| Formula | Symmetry | System | Theory | Remark | Result |
|---|---|---|---|---|---|
| a-SiCN:H (21 at.% H, Si$_{46}$N$_{32}$C$_{26}$H$_{28}$) | - | reaction Si-C + H2O → Si-OH + H-C of one molecule with one Si-C bond, one site picked for a low-lying product, d(Si–C) = 1.91 Å, attacked Si bound to 2 N + 2 C, leaving C to 1 H + 3 Si, ∠Si–C–X = 84°, 114°, 122° | r2SCAN+rVV10 | barely checked against measurements; the glass is a bond-switching model; this glass's gap and easiest reactions may be those of defects; probably about 0.2 eV too low, to judge by coupled cluster on molecules | transition-state energy (relative to the free gas and the empty glass) 0.91 eV; activation barrier (from the molecule's lowest state beside the bond) 1.60 eV |
| amorphous InGaZnO$_4$ | - | In atom (bonded to 6 O; to 5 O without the defect; 3.87 Å from the defect) at an O vacancy (charge +2; the missing O was bonded to 1 In, 2 Ga and 1 Zn; nearest metals In at 2.3 Å, Zn at 2.3 Å, Ga at 2.4 Å, Ga at 2.7 Å and Ga at 2.9 Å) | r2SCAN meta-GGA | such values missed their lab check, which had only other elements; a learned potential made the glass; includes a lasting rearrangement of the glass | quadrupole coupling C_Q of ¹¹⁵In -189 MHz; field-gradient asymmetry η 0.10 |
| amorphous In-Ga mixed oxide with a molar In-to-Ga ratio of 1:1 | - | In atom (bonded to 4 O; 3.10 Å from the defect) at an O vacancy holding two H (charge 0; as two H on metals; the missing O was bonded to 2 In and 1 Ga; nearest metals Ga at 1.9 Å, In at 2.1 Å, In at 2.2 Å, Ga at 3.6 Å and In at 3.7 Å) | HSE06 on r2SCAN geometries | such values missed their lab check, which had only other elements; a learned potential made the glass | quadrupole coupling C_Q of ¹¹⁵In -355 MHz |
| CH3F adsorbed on N/Ti-terminated TiN(100) | - | - | rev-vdW-DF2 | this method missed its lab check on binding energies | harmonic free energy of adsorption at 10 Pa (200 °C) 0.69 eV; harmonic free energy of adsorption at 10 Pa (300 °C) 0.89 eV; harmonic free energy of adsorption at 10 Pa (400 °C) 1.10 eV |
| Pd2B | Pnnm | r2SCAN structure, axes c < a < b | PBEsol + Boltzmann transport with a constant relaxation time | the same calculation in r2SCAN missed its lab check on Hall coefficients for a constant mean free path; so anisotropic that a polycrystal's value can lie far from the mean | ordinary weak-field Hall coefficient at 295 K (negative if electron-like) (field along a) 1.76 ×10⁻¹⁰ m³/C; ordinary weak-field Hall coefficient at 295 K (negative if electron-like) (field along b) -0.200 ×10⁻¹⁰ m³/C; ordinary weak-field Hall coefficient at 295 K (negative if electron-like) (field along c) 1.17 ×10⁻¹⁰ m³/C; ordinary weak-field Hall coefficient at 295 K (negative if electron-like) (averaged over directions) 0.911 ×10⁻¹⁰ m³/C |
| beta-Ga2O3 | C2/m | F on O's site next to a vacancy of Ga, charge +1, spin 3/2, on the Ga site with 4 O at a mean 1.84 Å and the O site with 3 Ga at a mean 1.91 Å, about Cs symmetry, nucleus: F with 2 Ga at 1.96 Å, part of the defect, 3.06 Å from the atom with the most spin | PBEsol on HSE06 geometries | the ground state is unsure; in a test radical the isotropic part was over 25% off the all-electron value | isotropic ¹⁹F hyperfine coupling a -1.56 MHz; axial ¹⁹F hyperfine coupling b (A∥ = a + 2b) 2.62 MHz |
| orthorhombic antipolar ZrO$_2$ (space group No. 61, Pbca) containing gallium on 6.25% and niobium on 6.25% of its cation sites | - | fully relaxed, single Zr$_{28}$Ga$_2$Nb$_2$O$_{64}$ SQS | r2SCAN+rVV10 | - | effective coordination number of Ga 5.9; mean bond length of Ga 2.054 Å; effective coordination number of Zr 6.8; mean bond length of Zr 2.146 Å; effective coordination number of Nb 6.6; mean bond length of Nb 2.046 Å |
| CH$_3$OH* → CH$_3$* + OH* on Ir(111) precovered with 13.6 F atoms/nm² | - | slab cell with a surface area of 1.03 nm² | harmonic transition-state theory on r2SCAN+rVV10//rev-vdW-DF2 | the same calculation in rev-vdW-DF2 missed its lab check on clean surfaces' barriers; any barrier to entering the layer is left out; only an estimate, as no saddle converged | log10 of the reaction probability per collision from the gas (300 °C, if the layer doesn't block it) 0.0 |